Simulation summary

crystal, symmetry, system, method, average volume per atom [Å3/atom]
Nb₂Ta₂Ti₃N₇, No. 160, at a pressure of 3 GPa, rSCAN, 10
ScAl2GaN4, Cm, at 7.5 GPa, PBEsol, 11